When ordered BaSn0.25Ge0.75O3 [#1] is calculated with r²SCAN+D3(BJ)-ATM, the relative permittivity ε_r (electronic contribution, averaged over directions) is 3.169 and the directionally averaged long-wavelength refractive index is 1.780.

When NbIrCo [#194] (P = 12 GPa) is calculated with DFT-PBEsol, the calculated E_g is 0.00 eV.

We ran hybrid DFT (HSE06) on ordered Mg0.2Cd0.8Te0.4Se0.6 [#1] and found that its CBM effective mass is 0.13 m_0.

When Cs2LiTlCl6 [#225] (biaxially strained by +1% in the (001) plane) is calculated with DFT (r2SCAN), the density is 3.983 g/cm3, the mean nearest-neighbour distance is 2.812 angstrom, the shortest Li–neighbor distance in the first coordination shell is 2.561 angstrom, the maximum distance from Li to its first-shell neighbors is 2.662 angstrom and the lattice strain Δd/d_0 of the (001) planes is -0.920 %.